DFT results

mackinawite (iron(II) sulfide) (P4/nmm), (001) surface, terminated by S over 2 Fe, from the bulk band edges by hybrid DFT (HSE06) -> surface ionization energy 5.98 eV
Y2RuIrIn (Imm2) by DFT (r2SCAN) -> field gradient Vzz (Ir) -14.4 ×10²¹ V/m², field gradient's asymmetry (Ir) 0.44, quadrupole coupling size (Ir) 284 MHz, highest NQR line (Ir) 147 MHz
CuInGeSe4 (I-4) by r²SCAN+rVV10 -> rms displacement at 298 K (Se, c) 0.113 Å, rms displacement at 298 K (Se, perpendicular to c) 0.109 Å
RbCr(SO4)2 (P-3), at 600 K by r²SCAN+U -> frequency below which heat is carried (50%) 93 cm-1, frequency below which heat is carried (90%) 1108 cm-1
ScCrBr6 (P-31c) by r²SCAN + SOC -> magnetic anisotropy constant -0.0037 MJ/m³, magnetic anisotropy energy -0.0052 meV per magnetic atom
Y3Pt2AuZn3 (P-62m) by DFT (r2SCAN) -> quadrupole coupling size (Au) 78.5 MHz, highest NQR line (Au) 39.2 MHz
SrCd2P2 (P-3m1) by HSE06 + SOC -> undoped Seebeck coefficient (900 K) -395 μV/K
LuNbO4 (C2/m), at 300 K by DFT (r2SCAN) -> median speed (heat carriers along the worst direction) 1.9 km/s, median lifetime (heat carriers along the worst direction) 5.9 ps
LaCuSi (P63/mmc), p-type transport by HSE06 + SOC -> Seebeck coefficient at 900 K (doping 1e+21 per cm³) -13 μV/K
PtZnAl (Cmcm) by DFT (r2SCAN) -> field gradient Vzz (Pt) -3.94 ×10²¹ V/m², field gradient's asymmetry (Pt) 0.02
CaLa3Bi4 (Pm-3m) by r²SCAN+rVV10 -> states at Fermi level with spin-orbit coupling 0.42 per eV per atom
ErPt (Pnma) by DFT (r2SCAN) -> field gradient Vzz (Pt) -17.4 ×10²¹ V/m², field gradient's asymmetry (Pt) 0.85